Simulation summary

At the transition-state theory on optB88-vdW//r2SCAN+rVV10 level, the reaction Ta(NMe2)5 → Ta(NMe2)4* + NMe2* (Ta(NMe2)5 = pentakis(dimethylamido)tantalum) at a full inhibitor layer of acetic acid (bound by AcOH → C2H3O2* + ½ H2; 5.2 per nm²), less one molecule per cell, on bare cubic-phase TaN(100) with a distortion (at a gas pressure of 10 Pa, in a 1.54 nm² simulation cell) (remark: not checked against measurements; a product has no bond to the surface, and might desorb; from a constrained structure, not a true saddle; its electronic state is in doubt; the ideal slab's distortion is peculiar to this cell; with estimated vibrations) shows a log10 of the reverse rate constant in s⁻¹ (250 °C) of -2.0.
At the transition-state theory on optB88-vdW//r2SCAN+rVV10 level, the reaction MoCl5 → MoCl3* + Cl* + Cl* (in which further bonds part too) on bare tetragonal W2N(001), β-Mo2N-type (at a gas pressure of 10 Pa, in a 1.46 nm² simulation cell) (remark: r2SCAN+rVV10 missed its lab check on sticking probabilities; its electronic state is in doubt; other bonds change too; the slab has a lower form) shows a log10 of the reverse rate constant in s⁻¹ (250 °C) of 5.7.
According to transition-state theory on HSE06-D3(BJ)//r2SCAN+rVV10, the reaction MoF6 → MoF5* + F* on monoclinic HfO2(001) (aminated, bridging NH2: 3.8 nm⁻², bridging OH: 3.8 nm⁻²) (at a gas pressure of 10 Pa, in a 1.06 nm² simulation cell) (remark: r2SCAN+rVV10 missed its lab check on sticking probabilities; other bonds change too; the slab has a lower form) has a log10 of the reverse rate constant in s⁻¹ (250 °C) of 0.9.
According to transition-state theory on r2SCAN+rVV10, the reaction [C2H3O2]* + HfCp2Me2 → Me* + [C2H3O2]Hf(C5H5)2Me* (HfCp2Me2 = bis(cyclopentadienyl)dimethylhafnium) at a full inhibitor layer of acetic acid (bound by AcOH → C2H3O2* + ½ H2; 7.6 per nm²), less one molecule per cell, on clean ruthenium (0001) surface (at a gas pressure of 10 Pa, in a 1.57 nm² simulation cell) (remark: not checked against measurements; a product has no bond to the surface, and might desorb; an unconfirmed saddle; with estimated vibrations) has a log10 of the reverse rate constant in s⁻¹ (250 °C) of -13.3.
At the transition-state theory on optB88-vdW//r2SCAN+rVV10 level, the reaction MoCl5 → MoCl4* + Cl* at a full inhibitor layer of butanoic acid (bound by nPrCOOH → C4H7O2* + ½ H2; 5.6 per nm²) on pristine TiN(100) (at a gas pressure of 10 Pa, in a 1.78 nm² simulation cell) (remark: not checked against measurements; a product has no bond to the surface, and might desorb; an unconfirmed saddle; each molecule is taken to wait as the bound ion; with estimated vibrations) shows a log10 of the reverse rate constant in s⁻¹ (400 °C) of 10.2.
At the transition-state theory on r2SCAN+rVV10 level, the reaction O-H* + GaCl3 → O-GaCl2* + HCl on amorphous Al2O3 with 7.2 OH per nm² (1.11 nm² cell, gas at 10 Pa) (remark: this method missed its lab check on sticking probabilities; one patch of a glass that a learned potential made; other bonds change too; the saddle covers only part of the step; the slab has a lower form) shows a log10 of the reverse rate constant in s⁻¹ (250 °C) of 9.7.
According to transition-state theory on rev-vdW-DF2//r2SCAN+rVV10, the reaction CH3O3S* → CH3O2S* + O* at a full inhibitor layer of methanesulfonic acid (bound by MeSO3H → CH3SO3* + ½ H2; 6.1 per nm²) on clean tungsten (110) surface (1.48 nm² surface unit cell) (remark: r2SCAN+rVV10 missed its lab check on layers' densities and losses; the products may lie far above their lowest places; with estimated vibrations) has a log10 of the reverse rate constant in s⁻¹ (250 °C) of -7.9.
At the transition-state theory on r2SCAN+rVV10 level, the reaction Mo(CO)6 → Mo(CO)5* + CO* at a full inhibitor layer of (dimethylamino)trimethylsilane (bound by SiMe3(NMe2) → SiC5H14N* + ½ H2; 2.0 per nm²) on bare Mo(110) (1.54 nm² cell, gas at 10 Pa) (remark: not checked against measurements; from a constrained structure, not a true saddle; the inhibitors move aside, over an unknown barrier; the rate leaves out the wait in a deeper state, so may be far too fast; the top may be a constrained point on the way into the layer; with estimated vibrations) shows a log10 of the reverse rate constant in s⁻¹ (250 °C) of -31.1 and a log10 of the reaction probability per collision (250 °C) of -9.2.
At the transition-state theory on HSE06-D3(BJ)//r2SCAN+rVV10 level, the reaction RuO(μ-O)2* + H2 → RuH(OH)(μ-O)2* on Si(100)-(2×1), with one H on each dimer atom, carrying the product of RuO4 → RuO3* + O* (with further changes of bonds, opening one of the surface's Si-Si bonds, with one of its O inserted into a bond of the surface) (at a gas pressure of 10 Pa, in a 1.18 nm² simulation cell) (remark: not checked against measurements; its electronic state is in doubt; other bonds change too; the precursor's own reaction is doubtful; the reference surface relaxed to a lower form; the surface rearranged as it relaxed) shows a log10 of the reverse rate constant in s⁻¹ (250 °C) of -1.3.
At the transition-state theory on HSE06-D3(BJ)//r2SCAN+rVV10 level, the reaction MoCl5 → MoCl4* + Cl* at a full inhibitor layer of aniline (bound by aniline + OH* → C6H6N* + H2O; 4.9 per nm²), less one molecule per cell, on hydroxylated wurtzite ZnO(0001), with 5.6 bridging OH per nm² (1.44 nm² cell, gas at 10 Pa) (remark: not checked against measurements; from a constrained structure, not a true saddle; in the adsorbed product the ligand only bridges to the surface; its electronic state is in doubt; other bonds change too; the inhibitors move aside, over an unknown barrier; the polar slab has an unscreened field; the top may be a constrained point on the way into the layer; the top of the way in, as none of the reaction's own was located; with estimated vibrations) shows a log10 of the reverse rate constant in s⁻¹ (400 °C) of 9.0.
According to transition-state theory on rev-vdW-DF2//r2SCAN+rVV10, the reaction [C5HF6O2]* + HfCl4 → Cl* + [C5HF6O2]HfCl3* at a full inhibitor layer of hexafluoroacetylacetone (enol) (bound by Hhfac → C5HO2F6* + ½ H2; 2.7 per nm²) on clean copper (111) surface (at a gas pressure of 10 Pa, in a 1.48 nm² simulation cell) (remark: not checked against measurements; a higher saddle may lie on the way; a product has no bond to the surface, and might desorb; from a constrained structure, not a true saddle; the top may be a constrained point on the way into the layer; with estimated vibrations) has a log10 of the reverse rate constant in s⁻¹ (250 °C) of -4.8.
According to transition-state theory on rev-vdW-DF2//r2SCAN+rVV10, the reaction [C4H9O3P]H* + MoCl5 → [C4H9O3P]MoCl4* + HCl at a full inhibitor layer of butylphosphonic acid (bound by BuPO3H2 → PC4H10O3* + ½ H2; 5.4 per nm²), less one molecule per cell, on clean cobalt (0001) surface (at a gas pressure of 10 Pa, in a 1.47 nm² simulation cell) (remark: not checked against measurements; an upper limit; each molecule is taken to wait as the bound ion; from a constrained structure, not a true saddle; its electronic state is in doubt; the top may be a constrained point on the way into the layer; with estimated vibrations) has a log10 of the reverse rate constant in s⁻¹ (400 °C) of 6.3.
According to transition-state theory on ωB97M-V//r2SCAN+rVV10, the reaction O-H* + HfCp(NMe2)3 → O-Hf(C5H5)(NMe2)2* + HNMe2 (HfCp(NMe2)3 = (cyclopentadienyl)tris(dimethylamido)hafnium) at a full inhibitor layer of benzotriazole (bound by benzotriazole + OH* → C6H4N3* + H2O; 2.1 per nm²) on amorphous SiO2 film surface with an areal OH density of 4.1/nm² (at a gas pressure of 10 Pa, in a 1.45 nm² simulation cell) (remark: not checked against measurements; from a constrained structure, not a true saddle; one patch of a glass that a learned potential made; the slab has a lower form; the top may be a constrained point on the way into the layer; with estimated vibrations) has a log10 of the reverse rate constant in s⁻¹ (250 °C) of 2.7.
At the transition-state theory on r2SCAN+rVV10 level, the reaction MoCl5 → MoCl4* + Cl* at a full inhibitor layer of 3-hexyne (bound by hexyne → C6H10*; 0.6 per nm²) on model Ru native oxide: disordered RuO2 overlayer on Ru(0001), 3.8 OH per nm² (at a gas pressure of 10 Pa, in a 1.57 nm² simulation cell) (remark: not checked against measurements; from a constrained structure, not a true saddle; one patch of a glass that a learned potential made; with estimated vibrations) shows a log10 of the reverse rate constant in s⁻¹ (400 °C) of 12.2.
According to transition-state theory on rev-vdW-DF2//r2SCAN+rVV10, the reaction C6H9* + H2 → hexyne + H* at a full inhibitor layer of 3-hexyne (bound by hexyne → C6H9* + H*; 2.6 per nm²) on clean C54-TiSi2(001) surface (at a gas pressure of 10 Pa, in a 1.57 nm² simulation cell) (remark: r2SCAN+rVV10 missed its lab check on layers' densities and losses; other bonds change too; the slab has a lower form) has a log10 of the reverse rate constant in s⁻¹ (250 °C) of 5.9, a Arrhenius activation energy of desorption of the gaseous product (250 °C) of 1.92 eV and a log10 of the rate constant of desorption of the gaseous product in s⁻¹ (250 °C) of 1.6.
At the transition-state theory on r2SCAN+rVV10 level, the reaction C2H5O* + H2O → EtOH + OH* at a full inhibitor layer of ethanol (bound by EtOH + OH* → C2H5O* + H2O; 5.7 per nm²) on wurtzite CoO(0001) with 5.7 bridging OH per nm² (a model of cobalt's native oxide) (1.40 nm² cell, gas at 10 Pa) (remark: this method missed its lab check on layers' densities and losses; the reference surface relaxed to a lower form) shows a log10 of the reverse rate constant in s⁻¹ (250 °C) of 11.2, a Arrhenius activation energy of desorption of the gaseous product (250 °C) of 0.62 eV, a log10 of the prefactor of desorption of the gaseous product in s⁻¹ (250 °C) of 17.5, a log10 of the rate constant of desorption of the gaseous product in s⁻¹ (250 °C) of 11.5 and a log10 of the reaction probability per collision (250 °C) of -2.0.
At the transition-state theory on optB88-vdW//r2SCAN+rVV10 level, the reaction Ge-H* + RuO4 → Ge-(RuO4·H)* on Si0.5Ge0.5(100) with OH on each dimer's Si and H on its Ge, on alternate sides of the row (at a gas pressure of 10 Pa, in a 1.22 nm² simulation cell) (remark: r2SCAN+rVV10 missed its lab check on sticking probabilities; a lower, reacted state exists; its electronic state is in doubt; one random arrangement of the alloy) shows a log10 of the reverse rate constant in s⁻¹ (250 °C) of -6.3 and a log10 of the reaction probability per collision (250 °C) of 0.0.
At the transition-state theory on ωB97M-V//r2SCAN+rVV10 level, the reaction MoOCl4 → MoOCl3* + Cl* on amorphous InGaZnO4 with 6.9 OH per nm² (1.16 nm² cell, gas at 10 Pa) (remark: r2SCAN+rVV10 missed its lab check on sticking probabilities; a higher saddle may lie on the way; one patch of a glass that a learned potential made; other bonds change too; the slab has a lower form) shows a log10 of the reverse rate constant in s⁻¹ (250 °C) of 10.0.